Simulation summary

We ran DFT (r2SCAN) on the (001) surface of LaZrCu (Cmcm) (12.3 Å film) and found that its near-Fermi-level density of states (DOS, window half-width ≈ 0.2 eV) is 1.072 states/eV per atom. We ran hybrid DFT (HSE06) on Ti2IrSi2 (C2/m) and found that its near-Fermi-level density of states (DOS, window half-width ≈ 0.2 eV) is 0.443 states/eV per atom. We ran DFT (LDA) on Ni7As2Te (I4/mmm) and found that its near-Fermi-level density of states (DOS, window half-width ≈ 0.2 eV) is 0.724 states/eV per atom. When the (10-10) face of ZrNi₂Si (zirconium nickel silicide) (P6₃/mmc) (6.8 Å film) is calculated with DFT (r2SCAN), the near-Fermi-level density of states (DOS, window half-width ≈ 0.2 eV) is 0.810 states/eV per atom. When the (110) face of BaGa₂Si₂ (barium gallium silicide) (Cmcm) (11.9 Å film) is calculated with rev-vdW-DF2 (remark: doubtful), the near-Fermi-level density of states (DOS, window half-width ≈ 0.2 eV) is 0.307 states/eV per atom. We ran DFT (LDA) on PdTaF₆ (palladium tantalum fluoride) (C2/m) (remark: doubtful: the average over energy may be far from the value at the Fermi level itself, and can even change the other way) and found that its near-Fermi-level density of states (DOS, window half-width ≈ 0.2 eV) is 0.682 states/eV per atom. We ran DFT (LDA) on La2PdCuGe2 (P-6m2) and found that its near-Fermi-level density of states (DOS, window half-width ≈ 0.2 eV) is 0.601 states/eV per atom. We ran DFT (r2SCAN) on the (100) face of Rh₅Ge₂Si (Pbam) (10.7 Å film) and found that its near-Fermi-level density of states (DOS, window half-width ≈ 0.2 eV) is 0.646 states/eV per atom. When intermetallic Ti₂NbIn (Fm-3m) is calculated with hybrid DFT (HSE06), the near-Fermi-level density of states (DOS, window half-width ≈ 0.2 eV) is 0.685 states/eV per atom and the average Fermi velocity is 4.586 10⁵ m/s. We ran DFT-PBEsol on the (11-20) surface of Ti2Nb2C3N (R-3m) (7.7 Å film) and found that its near-Fermi-level density of states (DOS, window half-width ≈ 0.2 eV) is 0.382 states/eV per atom. We ran HISS on the (110) surface of TiNiSb (F-43m) (8.3 Å film) and found that its near-Fermi-level density of states (DOS, window half-width ≈ 0.2 eV) is 0.334 states/eV per atom. When the (110) face of intermetallic VNi₂Zn (P4/mmm) (9.0 Å film) is calculated with HISS, the near-Fermi-level density of states (DOS, window half-width ≈ 0.2 eV) is 0.409 states/eV per atom. We ran hybrid DFT (HSE06) on a (10-10)-oriented film of intermetallic Ag₅Al (about 9 Å thick ({11-20} on the underlying hexagonal axes), with Au for the outermost Ag) and found that its near-Fermi-level density of states (DOS, window half-width ≈ 0.2 eV) is 0.224 states/eV per atom. When the (10-10) face of intermetallic Mg₆Pt₂Ag (P-3m1) (15.9 Å film) is calculated with DFT (r2SCAN), the near-Fermi-level density of states (DOS, window half-width ≈ 0.2 eV) is 0.323 states/eV per atom. We ran optB86b-vdW on the (001) face of TiGe (titanium germanide) (Cmcm) (16.5 Å film) and found that its near-Fermi-level density of states (DOS, window half-width ≈ 0.2 eV) is 0.577 states/eV per atom. We ran hybrid DFT (HSE06) on a (110)-oriented film of intermetallic Hf₂NbGa (about 7 Å thick, with In for the outermost Ga) and found that its near-Fermi-level density of states (DOS, window half-width ≈ 0.2 eV) is 0.740 states/eV per atom.